DFT results

| Compound | Symmetry | Theory | Remark | net magnetization [Bohr magnetons per atom] | experiment |
|---|---|---|---|---|---|
| trigonal TiMoBe₄ | P3̄m1, no. 164 | DFT-r2SCAN | - | 0.00 | - |
| double perovskite Cs₂AgGaBr₆ | - | r2SCAN+rVV10 | - | 0.00 | - |
| orthorhombic technetium tetrafluoride (TcF₄) | Cmce, no. 64 | DFT-r2SCAN | - | 0.00 | - |
| Y2Ni17 | C2/m | DFT-PBE | - | 0.37 | Y2Ni17 (P63/mmc): saturation moment per atom = 0.242 μB (magnetic measurement) |
| tetragonal La₂Ti₂O₃Se₂ | I4/mmm, no. 139 | DFT-r2SCAN | - | 0.00 | - |
| tetragonal EuIrSb | I4₁md, no. 109 | DFT-r2SCAN | - | 0.00 | - |
| monoclinic Ac₂O(CN₂)₂ | C2/c, no. 15 | DFT-PBE | - | 0.00 | - |
| monoclinic RbTiTaO₅ | P2₁/m, no. 11 | DFT-r2SCAN | - | 0.00 | - |
| rhombohedral MgFe(CO₃)₂ | R3̄, no. 148 | r2SCAN+U | - | 0.40 | - |
| tetragonal Li₃LuBi₂ | I4̄2d, no. 122 | DFT-r2SCAN | - | 0.00 | - |
| rhombohedral KSr₂Mg₂P₃ | R3̄m, no. 166 | r2SCAN+rVV10 | - | 0.00 | - |
| MnRh | Pm-3m | r2SCAN+rVV10 | - | 2.08 | - |
| orthorhombic U₃Pt₃Ga₈ | Immm, no. 71 | DFT-PBEsol | - | 0.54 | - |
| tetragonal La₃Ga₄Cl | I4/mcm, no. 140 | DFT-PBE | - | 0.00 | - |
| orthorhombic CsKSnTe₃ | Cmcm, no. 63 | DFT-PBE | - | 0.00 | - |
| InVF6 | Imma | r2SCAN+U | the magnetic order is undecided | 0.25 | - |
| monoclinic LiMn₃O₆ | P2/m, no. 10 | r2SCAN+U | - | 0.70 | - |
| orthorhombic CsBeF₃ | Pnma, no. 62 | DFT-r2SCAN | - | 0.00 | - |
| tetragonal Cs₂KCl | I4̄2d, no. 122 | DFT-PBE | - | 0.00 | - |
| tetragonal hafnium oxide (HfO₂) | P4/nmm, no. 129 | optB86b-vdW | - | 0.00 | - |
| monoclinic DySCl | P2₁/c, no. 14 | DFT-PBE | 4f moments left out | 0.00 | - |
| tetragonal ordered In₀.₇₅Ga₀.₂₅P | I4̄2m, no. 121 | DFT-r2SCAN | - | 0.00 | - |
| Ba2RuP | P4/nmm | DFT-r2SCAN | - | 0.14 | - |
| TbMnWO6 | Pna21 | r2SCAN+U | 4f moments left out | 0.44 | - |
| tetragonal La₂HfN₃F | P4/nmm, no. 129 | DFT-PBE | - | 0.00 | - |
| CsLa2GaO5 | I4/mcm | DFT-HSE06 | - | 0.00 | - |
| monoclinic cesium niobate (CsNbO₃) | C2/m, no. 12 | DFT-r2SCAN | - | 0.00 | - |
| half-Heusler MnIrSb | - | DFT-r2SCAN | the magnetic order is undecided | 1.15 | saturation moment per atom = 1.27 μB (C1_b half-Heusler) |
| orthorhombic Lu₂YFe₃Al₃ | Imma, no. 74 | DFT-r2SCAN | the magnetic order is undecided | 0.65 | - |
| tetragonal Sc₂Rh₅AlB₂ | P4/mbm, no. 127 | DFT-r2SCAN | - | 0.00 | - |
| orthorhombic manganese uranate (MnUO₄) | Cmmm, no. 65 | r2SCAN+U | - | 0.83 | - |
| tetragonal AcMnSiF | P4/nmm, no. 129 | DFT-r2SCAN | - | 0.00 | - |